Calculated properties

1. hydroxylated (111)-oriented MgO slab with 13.1 bridged OH groups per nm², surface Mg atom (bonded to 5 O, and to F of the adsorbate; 1.1 Å below the adsorbate-free surface's top heavy atom; Mg-O 2.01 to 2.12 Å, Mg-adsorbate F 1.98 Å; one of 2 alike) beside reacted WF6 (split into F5OW (with O from the slab, with no bond to the surface) and F (on Mg)), surface coverage 1.09 nm⁻²: r²SCAN ΔSCF on r²SCAN+rVV10 geometries (remark: its lab check passed, but had no case like this; its calibration, in a metal, may not carry over; other products may be lower) core-level Mg 2p3/2 binding energy (from the vacuum level of the adsorbate-free surface, calibrated to one measured line) 51.57 eV
2. bare α-quartz SiO2(0001), closed by siloxane bridges, band of the C-H stretch of CH3 bonded to N (one mode per cell) at the reacting site after the step SiMe3(NMe2) → SiMe3* + NMe2*, lateral cell size 1.4 nm²: rev-vdW-DF2 (remark: the product may have lower forms) mean length of the stretching bonds 1.094 Å
3. reconstructed β-Si3N4(0001) surface, free of adsorbates, one impact of a neutral 5 eV O atom, target at 0 K, bombarded at normal incidence, line of incidence 1.78 Å from N (0.8 Å below the surface) and 0.46 Å from Si (1.9 Å below), depth zero at the highest host atom, negative on the vacuum side: r²SCAN molecular dynamics (remark: one trajectory, not a mean) distance from the projectile to its nearest atom (at 1.1 fs) 3.02 Å, distance from the projectile to its nearest atom (at 9.1 fs) 2.53 Å, distance from the projectile to its nearest atom (at 16.8 fs) 2.13 Å, distance from the projectile to its nearest atom (at 24.8 fs) 1.68 Å, distance from the projectile to its nearest atom (at 31.3 fs) 1.33 Å, distance from the projectile to its nearest atom (at 40.2 fs) 1.87 Å
4. clean monoclinic HfO2(001) slab, Cl atom (bonded to Si; one of 2 alike) of intact adsorbed SiCl4, surface coverage 0.95 nm⁻²: HSE06 ΔSCF on r²SCAN+rVV10 geometries (remark: its lab check passed, but had no case like this; the surface is metastable, as it has a lower form; at best metastable, as a reacted form is lower) core-level Cl 2p3/2 binding energy (from the vacuum level of the adsorbate-free surface, calibrated to one measured line) 203.20 eV
5. otherwise H-terminated Si(110), band of the Si-H stretch of SiH bonded to three Si (the higher in wavenumber of 2 such; one mode per cell) at the reacting site after the step SiH3CH3(g) → SiH3* + CH3* (at two bonded surface atoms (bare Si and bare Si)), lateral cell size 1.3 nm²: r²SCAN+rVV10 (remark: the product may have lower forms) mean length of the stretching bonds 1.490 Å, Cartesian force constant between the bond's two atoms (along the bond) 16.1 eV/Å²
6. t-Hf0.5Zr0.5O2 (100) slab in vacuum (P42/nmc, 8 cation layers), Miller indices for a 3.6 × 3.6 × 5.2 Å cell, alternating Hf and Zr planes, 1 × (3 O → 2 N) per face per 37 Å² cell: r²SCAN+rVV10 (remark: not checked against measurements; it may have no barrier to the lower form; only metastable) mean bond length in cation layer 1 (counted from the face with the higher vacuum level) 2.057 Å, mean bond length in cation layer 2 (counted from the face with the higher vacuum level) 2.127 Å, mean bond length in cation layer 3 (counted from the face with the higher vacuum level) 2.183 Å, mean bond length in cation layer 4 (counted from the face with the higher vacuum level) 2.136 Å, mean bond length in cation layer 5 (counted from the face with the higher vacuum level) 2.143 Å, mean bond length in cation layer 6 (counted from the face with the higher vacuum level) 2.167 Å
7. LaCl3 (10-10) surface, reaction La(HCOO)2* + Cl* → La vacancy + LaCl(HCOO)2(g) at a top La atom (originally bonded to 8 Cl), lateral cell area of 1.96 nm²: r²SCAN+rVV10 (remark: not checked against measurements) desorption energy of the etch product 5.00 eV
8. SiI2CH3* → CH3* + SiI2* on the Si-terminated HfSi(210) surface (b < c < a): harmonic transition-state theory on RPBE//rev-vdW-DF2 (remark: only an estimate, as no saddle converged) log10 of the forward rate constant in s⁻¹ (200 °C) -9.4, log10 of the forward rate constant in s⁻¹ (300 °C) -5.4, log10 of the forward rate constant in s⁻¹ (400 °C) -2.6, log10 of the backward rate constant in s⁻¹ (300 °C, per site at unit coverages) 2.1
9. unmodified RuO2 (110) surface, ordered monolayer of the amine C12H27N (R-NH2 → RNH2*, R = dodecyl), 2.55 molecules/nm², 1 per cell: optB88-vdW on rev-vdW-DF2 geometries (remark: not checked against measurements; r2SCAN+rVV10's magnetism here may be an artefact; without spin, though the layer may be magnetic) reaction energy per molecule (from the uncoated surface and the gas, negative if favourable) -3.49 eV
10. amorphous In-Ga-Zn oxide (In:Ga:Zn = 1:3:2), O atom (neighbours Ga at 1.82 Å (which has 4 O), Zn at 1.91 Å (4 O), Zn at 1.94 Å (4 O); 2.64 Å from the defect) at interstitial H (charge -1; as H on metal; nearest metals Zn at 1.6 Å, Ga at 1.9 Å, Ga at 2.7 Å, Zn at 2.7 Å and Zn at 3.6 Å): DFT (r2SCAN) (remark: not checked against measurements; a learned potential made the glass; usually not the lowest form at this charge; without the cell's charged background, about 0.2 eV higher per unit of positive charge; with the core hole its sign may differ) initial-state O 1s binding-energy shift (relative to its element's mean in the defect-free film) -0.76 eV, initial-state O 1s binding-energy shift (relative to the same atom without the defect) -1.01 eV
11. indium gallium zinc oxide (R3m), Ce-on-In substitution, ordered cell, defect charge +1: DFT (PBEsol) (remark: its small supercell probably lowers the symmetry) distance from Ce to O (the 6 nearest O) 2.26 Å, stretching force constant between Ce and O (the 6 nearest O) 4.9 eV/Å²
12. (001)-oriented monoclinic HfO2 on amorphous SiO2, O atom (bonded to 1 Si at 1.62 Å and 2 Hf at 2.19 to 2.23 Å; 2.3 Å from the defect's centre; at the interface) at an O vacancy (charge +1; spin moment 1 μB; 0.7 Å into the monoclinic HfO2 from the interface) in a stack: PBEsol ΔSCF on HSE06 geometries (remark: atoms' shifts narrowly missed their lab check; one small model of the interface) initial-state part of the O 1s shift (relative to the same atom without the defect) 0.89 eV, final-state (screening) part of the O 1s shift (relative to the same atom without the defect) -0.14 eV